Nb3Pd (space group Pm-3n, No. 223)
functional: PET-OMat-S (machine-learned potential)
B0: 171 GPa

Ti3Ru4Cu (space group R-3m, No. 166)
functional: HSE06
mean density of states in a window of roughly ±0.2 eV centred on EF: 0.410 states/eV per atom